An In atom (neighbours O at 2.12, 2.18, 2.20, 2.21 and 2.32 Å; nearest metal Ga at 3.02 Å; 3.52 Å from the defect) at an O vacancy holding one H (charge 0; as H on metal; the missing O was bonded to 2 In and 2 Zn; nearest metals Zn at 1.9 Å, In at 2.0 Å, In at 2.5 Å, Zn at 2.8 Å and In at 3.5 Å) in amorphous InGaZnO₄ cooled from the melt at 270 K/ps was studied in HSE06 on r2SCAN geometries (remark: not checked against measurements; a learned potential made the glass; this method's Ga and In couplings were 30 to 70% too small in two measured radicals; the isotropic part lacks core polarization; this form is never the stable one in HSE06), where its ¹¹⁵In hyperfine tensor average (Axx + Ayy + Azz)/3 equals 299 MHz, its smallest-magnitude principal value of the ¹¹⁵In hyperfine tensor equals 254 MHz, its principal hyperfine parameter Aii of ¹¹⁵In (second largest in magnitude) equals 258 MHz and its largest-magnitude eigenvalue of the In-115 hyperfine matrix equals 384 MHz.